First-principles data

At the DFT (r2SCAN) level, mode I cleavage on (110) in tetragonal NbAl3 in I4/mmm (D022 structure, cut between atomic planes 1.35 Å apart, with Al outermost on one side and Nb and Al on the other) (remark: r2SCAN probably overstates the clean faces' magnetism) shows a rigid-body separation energy E_sep at a crack opening of 1.05 Å of 2.702 J/m2, a rigid-body separation energy E_sep at a crack opening of 1.4 Å of 3.427 J/m2, a rigid-body separation energy E_sep at a crack opening of 1.9 Å of 4.000 J/m2, a rigid-body separation energy E_sep at a crack opening of 2.6 Å of 4.320 J/m2, a rigid-body separation energy E_sep at a crack opening of 3.6 Å of 4.472 J/m2 and a rigid separation energy in the large-separation limit of 4.539 J/m2.
At the rev-vdW-DF2 level, Ta(HF)(NH)F* on the N-terminated ε-TaN(10-11) surface shows a nearest-neighbour Ta_ads–N_surf distance of 1.97 Å, a shortest Ta-Ta bond length at the adsorbate/surface interface of 2.78 Å, a nearest-neighbour N_ads–Ta_surf distance of 2.19 Å, a r_max(Ta–F), adsorbate-internal bonds of 2.43 Å, an intra-adsorbate F–H bond length of 1.03 Å and an intra-adsorbate Ta–N bond length of 2.03 Å.
According to r²SCAN with HSE06 band edges, Si on N's site in InAl7N8 in Cm (an ordered alloy, on the 2a site with 4 Al neighbours at a mean 1.94 Å) (remark: the host's gap may be too narrow; this method missed its lab check) has a (+/0) level relative to the valence band maximum of 2.07 eV, a donor ionization energy (+/0) of 2.46 eV, an acceptor ionization energy (0/-) of 2.79 eV and a (0/-) level's depth below the conduction band minimum of 1.74 eV.
At the DFT (r2SCAN) level, Cu incorporated on the C sublattice in hexagonal Ti2AlC in P6_3/mmc shows a Cu Bader charge of -1.34 e, a magnetic moment on the Cu atom of 0.0 Bohr magnetons, a relaxation volume ΔV_rel of 13.4 Å^3 and a minimum Cu-Ti distance of 2.33 Å.
According to ωB97M-V//r²SCAN+rVV10, the reaction Ga(CH3)3* → Ga vacancy + Ga(CH3)3(g) at a top Ga atom (originally bonded to 3 F and 2 O) on fluorinated β-Ga2O3 (010) surface with an F coverage of 11.6 nm⁻² (1.37 nm² cell) (remark: not checked against measurements; a state may be metastable; the surface is metastable, as it has a lower form) has an energy cost of releasing the etch product from the surface into the gas phase of 2.55 eV.
According to DFT-PBEsol, wurtzite Ga0.75Sc0.25N doped with 16.7% B on the cation sites (stress-free, one quasi-random Ga28Sc12B8N48 cell, single domain) (remark: not checked against measurements) has a second-order elastic constant C11 of 292 GPa, a second-order elastic constant C12 of 141 GPa, a second-order elastic constant C13 of 122 GPa, a second-order elastic constant C33 of 261 GPa and a second-order elastic constant C44 of 79 GPa.
According to DD-PBE0 on HSE06 geometries, the H–vacancy complex (H_i–v_O) in hexagonal La2O3 in P-3m1 (charge -2, spin 3/2, on the O site with 4 La at a mean 2.39 Å, about C3v symmetry) (remark: the ground state is unsure) has a N↑ − N↓ summed over all H atoms of 0.32 electrons, a N↑ − N↓ summed over all La atoms of 1.71 electrons and a N↑ − N↓ summed over all O atoms of 0.97 electrons.
According to r²SCAN+rVV10, monoclinic HfO2 of space group P21/c doped with La (6.25% of cation sites) and Al (6.25% of cation sites), compensated by vacancies on 3.12% of O sites (stress-free, one quasi-random Hf28La2Al2O62 cell) has a Z*(La), mean of 4.22 e, a Z*(Hf), mean of 5.07 e, a Z*(Al), mean of 3.31 e and a Z*(O), mean of -2.53 e.
According to rev-vdW-DF2, the band of the N-H stretch of hydrogen-bonded NH bonded to three Al (one mode per cell) at the reacting site after the step N-H* + HfCl4 → N-HfCl3* + HCl on NH2/H-terminated AlN(10-10) (one NH2 on each surface Al, one H on each surface N) (0.9 nm² cell) (remark: the product may have lower forms) has a vibrational frequency in the harmonic approximation of 2993 cm^-1.
According to DFT (r2SCAN), the fcc Ag STGB (Σ = 59, rotation axis [11-2], GB plane (7-13)) (remark: not checked against measurements) has an ideal work of separation referenced to relaxed pristine surfaces of 1.63 J/m2 and a work of separation of the perfect crystal along the grain boundary planes of 2.21 J/m2.
At the transition-state theory on rev-vdW-DF2//r²SCAN+rVV10 (no better than guessing on published processes) level, the initial uptake of (2,4-dimethylpentadienyl)(ethylcyclopentadienyl)ruthenium after the inhibitor acetylacetone (enol) (100 Pa; a layer with a one-molecule gap in each cell wherever it stays) on bare TiN(100) compared with a-Si3N4 terminated by 4.3 NH2 and 4.3 NH groups per nm² (precursor at 10 Pa) (remark: this method missed its lab check on sticking probabilities; first steps on ideal surfaces, not a film's selectivity; one patch of a glass that a learned potential made; the slab has a lower form; this approach missed its lab check on selectivity; uptake on Si3N4 may be too low; uptake on TiN(100) may be too low) shows a lg of the uptake rate on TiN(100) relative to that on Si3N4, at 250 °C of -38.7 and a lg of the uptake rate on TiN(100) relative to that on Si3N4, at 350 °C of -33.5.
According to ωB97M-V//ωB97X-D3(BJ), loss of OH⁺ from gaseous ZrO(OH)⁺ to leave neutral ZrO (remark: not checked against measurements; a ground state's spin is unsure; spin-contaminated) has a dissociation energy D_0 of 11.47 eV.